Task: estimate the DD-r²SCAN result for As_O in monoclinic HfO2 (3-fold Hf-coordinated O site, mean distance 2.08 Å, total magnetic moment 0 μB for q = +1 and 1 μB for q = 0) (remark: it has rearranged away from the named sites; a lower electronic state was found; one charge is never the lowest (negative U); such values missed their lab check).
Answer: vertical photoluminescence energy for electron capture at charge +1 0.72 eV and vertical optical ionization energy, electron to the conduction band, initial charge state 0 4.40 eV

Task: estimate the rev-vdW-DF2 result for Mo(C2H4)F4 adsorbed on Mo(110) (remark: some starts fell apart, so it may be short-lived).
Answer: C-C bond length of the adsorbed species 1.50 Å and longest Mo-F bond length in the adsorbate 2.09 Å